chalcopyrite CuAlTe2(110)/cubic CdS(110) heterointerface
functional: r2SCAN+rVV10 with HSE06 band edges
remark: this method missed its lab check
conduction offset (film less substrate): 1.48 eV

O as an interstitial at the interface of Si0.75Ge0.25 on Si(001), 1.69×10¹⁴ per cm²
functional: DFT (r2SCAN)
remark: the alloy is an ordered stand-in; a nearly equal site gives another shift
energy relative to the main interface site (as an interstitial, in the interior of Si): 0.05 eV
energy relative to the main interface site (as an interstitial, in the interface): 0.00 eV
energy relative to the main interface site (as an interstitial, in the interior of Si0.75Ge0.25): -0.03 eV

rhombohedral KNdS2(0001)/trigonal Ge2Sb2Te5(0001) heterointerface
functional: r2SCAN+rVV10 with HSE06 band edges
remark: 4f levels left out
valence offset (film less substrate): 0.16 eV
conduction offset (film less substrate): 2.90 eV

1L-WTeSe/1L-WSe2
functional: r2SCAN+rVV10 with HSE06 band edges
remark: this method failed a lab check: barrier for holes
hole barrier from the lower sheet into the upper: 0.144 eV

orthorhombic Cs2P3(111)/InSe(0001) [P6_3/mmc] junction
functional: r2SCAN+rVV10
work of separation: 0.27 J/m²
shortest distance across: 3.63 Å
interface dipole: -1.72 eV

cubic K2O(110)/rhombohedral MgPSe3(0001) heterointerface
functional: r2SCAN+rVV10 with HSE06 band edges
valence offset (film less substrate): 1.26 eV
conduction offset (film less substrate): 1.47 eV

Nb(110) on ZrSiO4(100) (zircon structure)
functional: r2SCAN+rVV10 with HSE06 band edges
electron barrier: 1.75 eV

interface between Ta2C and 4H-SiC(000-1)
functional: r2SCAN with HSE06 band edges
remark: this method failed its lab check
electron barrier: 0.19 eV
hole barrier: 2.94 eV